Sc5NiSi2 (scandium nickel silicide) (space group Amm2, orthorhombic) | r2SCAN | density 3.64 g cm⁻³ | energy of cohesion 4.86 eV atom⁻¹ | total DOS at the Fermi energy 0.923 per eV per atom
LaBe2H7 (space group P1) | r2SCAN | density 2.67 g cm⁻³ | energy of cohesion 3.09 eV atom⁻¹
CrMn2FeP4 (chromium manganese iron phosphide) (space group Cc, monoclinic) | r2SCAN | density 5.78 g cm⁻³ | energy of cohesion 4.01 eV atom⁻¹
Ti(HF2)F2 (space group C2/m, monoclinic) | r2SCAN | density 2.60 g cm⁻³ | E_compound − E_competing phases 68 meV/atom | energy of cohesion 4.71 eV atom⁻¹
BePO2F3 (space group I212121, orthorhombic) | PBE | density 1.75 g cm⁻³ | E_compound − E_competing phases -50 meV/atom | energy of cohesion 5.12 eV atom⁻¹
intermetallic Ca3CoNi7Cu (space group R3m, rhombohedral) | r2SCAN | density 6.27 g cm⁻³ | E_compound − E_competing phases 39 meV/atom | energy of cohesion 4.02 eV atom⁻¹ | total DOS at the Fermi energy 0.68 per eV per atom
Na2VSe2 (space group P-3m1) | r²SCAN+rVV10 | density 3.92 g cm⁻³ | energy of cohesion 3.53 eV atom⁻¹
NaRuO3 (sodium ruthenium oxide) (space group R-3, rhombohedral) | r2SCAN | density 4.66 g cm⁻³ | E_compound − E_competing phases -23 meV/atom | energy of cohesion 4.59 eV atom⁻¹